Within GGA-PBEsol, the (110) surface of Co₂Cu₂Al (#44) (6.2 Å thick film) is found to have a work function of 4.8 eV.